Simulation summary

r²SCAN+rVV10 gives SBr$_{3}$Cl in I-43m a formation energy of -0.05 eV/atom.
DFT (r2SCAN) predicts that Y$_{3}$Mn$_{3}$Ga$_{2}$Ge in P-62m has a formation energy of -0.55 eV/atom.
r²SCAN+rVV10 predicts that K$_{2}$NaReH$_{6}$ in Fm-3m has a formation energy of -0.15 eV/atom.
DFT (r2SCAN) gives Sr$_{2}$CuTcO$_{5}$ in Pmmm a formation energy of -2.16 eV/atom.
DFT (r2SCAN) gives LiAgSe in C2/m a formation energy of -0.77 eV/atom.
DFT (PBE) predicts that Nb$_{5}$VSn$_{2}$ in P-4m2 (spin polarization neglected) has a formation energy of -0.13 eV/atom.
DFT (r2SCAN) predicts that ZrCoRhSn in F-43m has a formation energy of -0.63 eV/atom.
r²SCAN+rVV10 predicts that AgTcF7 in C2/c has a formation energy of -1.97 eV/atom.
DFT (r2SCAN) gives Mn$_{2}$Fe$_{2}$AlB$_{4}$ in Immm a formation energy of -0.36 eV/atom.
r²SCAN+U gives Cs$_{3}$Co$_{2}$Fe$_{2}$O$_{8}$ in P1 a formation energy of -1.51 eV/atom.
r²SCAN+rVV10 gives TlCoO$_{2}$ in I-42d a formation energy of -0.99 eV/atom.
DFT (r2SCAN) predicts that V$_{2}$PtC in P6$_{3}$/mmc has a formation energy of -0.64 eV/atom.